{"formula": "tetragonal barium titanate", "sg": "P4mm", "case": "neutral missing O atom (next to 1 Ti), 30-atom cell", "xc": "vdW-DF", "remark": "doubtful: the moment doesn't fit the electron count, so bands are partly filled on this k-mesh", "net magnetic moment of the simulation cell (spin only) [Bohr magnetons]": 1.617, "largest atomic spin magnetic moment [Bohr magnetons]": 0.225}
{"formula": "Sc2InN3", "sg": "P-3m1", "case": "Hg substituting for In, under +3% of biaxial strain in the (0001) plane ({111} on the underlying cubic axes), 1 in 4", "xc": "DFT-LDA", "remark": "doubtful", "net magnetic moment of the simulation cell (spin only) [Bohr magnetons]": 0.483, "largest atomic spin magnetic moment [Bohr magnetons]": 0.048}
{"formula": "ScInGaN3", "sg": "Imm2", "case": "neutral Sc vacancy, under -2.4% of biaxial strain in the (001) plane ({001} on the underlying tetragonal axes), 30-atom cell", "xc": "DFT-LDA", "net magnetic moment of the simulation cell (spin only) [Bohr magnetons]": 3, "largest atomic spin magnetic moment [Bohr magnetons]": 0.749}
{"formula": "ilmenite-type MnNiO3", "sg": "R-3", "case": "Si substituting for Ni, 1 in 8", "xc": "GGA-PBEsol", "net magnetic moment of the simulation cell (spin only) [Bohr magnetons]": 12, "largest atomic spin magnetic moment [Bohr magnetons]": 2.959}